DFT results

## Rh in Fm-3m, Zr on Rh's site at the intrinsic stacking fault on (111)
PBEsol on r2SCAN geometries results
remark: not checked against measurements
segregation energy at the site closest to the fault plane (negative = bound): -0.210 eV

## Ir in Fm-3m, N interstitial at the (111) CTB
r²SCAN results
remark: not checked against measurements
E_seg at the most favorable fault site, negative for attraction to the fault: -0.033 eV